Simulation summary

GaN(0001) with an overlayer of Al2SiO5, O atom (bonded to 3 Al at 1.76 to 1.95 Å; 2.7 Å into the amorphous Al2SiO5 from the interface at the Ga face (0001) of GaN) in a stack / r2SCAN ΔSCF on HSE06 geometries (remark: atoms' shifts narrowly missed their lab check; one small model of the interface) / ΔBE(O 1s) vs. the amorphous Al2SiO5 interior mean -1.13 eV
gas-phase reaction W(iBu)F5 → WF5 + iBu / PBE0-D3(BJ) / initial-state W-C bond length for the ligand that is lost 2.106 Å / Wiberg-Mayer bond order to the leaving group (total) 0.90 / relaxed force constant of the bond that breaks 203 N/m / net Bader charge on the leaving group in the reactant -0.15 e / ΔE_elec for dissociation into unrelaxed fragments 300 kJ/mol
intermetallic LuPtGa in Pnma, r2SCAN structure, axes b < a < c / r2SCAN + spin-orbit coupling + Boltzmann transport with a constant mean free path (remark: the same calculation in r2SCAN missed its lab check; a component's sign depends on the scattering that is assumed; so anisotropic that a polycrystal's value can lie far from the mean) / ordinary RH (B ∥ a, B → 0, 295 K) 2.40 ×10⁻¹⁰ m³/C / low-field Hall coefficient R0 for H ∥ b at T = 295 K -0.413 ×10⁻¹⁰ m³/C / weak-field ordinary Hall constant at 295 K for a c-axis field (positive if hole-like) -0.565 ×10⁻¹⁰ m³/C / direction-averaged ordinary low-field Hall coefficient RH at 295 K (negative for electrons) 0.476 ×10⁻¹⁰ m³/C
gaseous Co(CH3)Cl / ωB97M-V//ωB97X-D3(BJ) / lowest-energy spin multiplicity 4
reaction Rh(cod)(Cp)* → Rh(Cp)* + cod* on Rh(111) precovered with 3.8 NH per nm², 1.57 nm² cell, cod: 1,5-cyclooctadiene / RPBE//rev-vdW-DF2 (remark: DFT didn't follow the whole path) / apparent activation barrier, referenced to the gas-phase reactant 3.00 eV
amorphous Ga-Zn-O with Ga:Zn = 1:5, Zn atom (neighbours O at 1.78, 1.81 and 2.46 Å; nearest metal Zn at 2.83 Å; 2.32 Å from the defect) at an O vacancy (charge +1; the missing O was bonded to 1 Ga and 2 Zn; nearest metals Ga at 1.7 Å, Zn at 1.9 Å, Zn at 2.3 Å, Zn at 3.3 Å and Zn at 3.6 Å) / r²SCAN (remark: not checked against measurements; a learned potential made the glass; the structure isn't a minimum in HSE06; the isotropic part lacks core polarization; this form is never the stable one in HSE06) / isotropic value of the ⁶⁷Zn hyperfine A tensor -17.6 MHz / zinc-67 principal hyperfine parameter A of smallest magnitude -15.7 MHz / ⁶⁷Zn hyperfine principal value (intermediate in magnitude) -16.5 MHz / ⁶⁷Zn hyperfine principal value (largest in magnitude) -20.5 MHz
the gas-phase dissociative electron attachment e⁻ + GeOBr2 → GeOBr⁻ + Br / B2GP-PLYP-D3(BJ)//ωB97X-D3(BJ) (remark: not checked against measurements) / thermochemical threshold at 0 K -0.79 eV
an interstitial N2 molecule in amorphous Ga2O3, at a site beside a void where it rests at charge 0 as an N2 molecule, with N bonded to no metal, and N bonded to no metal, Fermi level at the conduction band minimum, against N2 gas / r²SCAN (remark: a learned potential made the glass; not checked against measurements; without dispersion; one site in one model) / formation energy in charge state 0 1.72 eV
silylation channel of the gas-phase CuCl + SiH4 reaction leading to Cu(SiH3) + HCl / transition-state theory with Eckart tunneling on r2SCAN-D4//ωB97X-D3(BJ) (remark: not checked against measurements) / common logarithm of the high-pressure limiting rate coefficient in cm³ molecule⁻¹ s⁻¹ at 100 °C -17.4 / common logarithm of the high-pressure limiting rate coefficient in cm³ molecule⁻¹ s⁻¹ at 200 °C -16.2 / common logarithm of the high-pressure limiting rate coefficient in cm³ molecule⁻¹ s⁻¹ at 300 °C -15.3 / common logarithm of the high-pressure limiting rate coefficient in cm³ molecule⁻¹ s⁻¹ at 400 °C -14.7
loss of F⁺ from gas-phase CF3I⁺ leaving neutral CF2I / ωB97M-V//ωB97X-D3(BJ) (remark: not checked against measurements) / fragmentation energy at 0 K 12.46 eV
bare Ru(0001), surface Ru atom (bonded to 9 Ru, and to C and Ru of the adsorbate; 0.2 Å above the adsorbate-free surface's top heavy atom; one of 2 alike) beside reacted RuCpEt(CO)2 (split into C8H10ORu (on Ru) and CO (on Ru)), coverage 0.99 per nm² / r2SCAN ΔSCF on r2SCAN+rVV10 geometries (remark: its lab check passed, but had no case like this; other products may be lower) / EB(Ru 3d5/2) (EF = 0, calibrated to one experimental line) 279.72 eV / ΔEB(Ru 3d5/2) relative to the substrate line -0.28 eV / Ru 3d5/2 initial-state shift vs. the substrate line -0.29 eV / screening component of the substrate-referenced ruthenium 3d5/2 binding-energy shift 0.01 eV
NiAl(110) (clean surface), F atom (bonded to Mo, and to Al of the surface; F-Mo 2.21 Å, F-surface Al 1.78 Å; one of 2 alike) of intact adsorbed MoF6, coverage 1.08 per nm² / r2SCAN ΔSCF on r2SCAN+rVV10 geometries (remark: its lab check passed, but had no case like this; partly dissociated, with a bond stretched by over 18%) / EB(F 1s) (EF = 0, calibrated to one experimental line) 684.58 eV